According to r2SCAN, PbZnTi2O6 (C2/c) has a mean Bader basin volume V_Bader of Pb of 22.8 Å3, a mean Bader basin volume V_Bader of Zn of 11.6 Å3, a mean Bader basin volume V_Bader of Ti of 7.9 Å3 and a mean Bader basin volume V_Bader of O of 16.1 Å3.
According to r2SCAN, Ca2Ni4AlP3 (P-4m2) has a mean Bader basin volume V_Bader of Ca of 12.1 Å3, a mean Bader basin volume V_Bader of Ni of 14.4 Å3, a mean Bader basin volume V_Bader of Al of 7.3 Å3 and a mean Bader basin volume V_Bader of P of 18.6 Å3.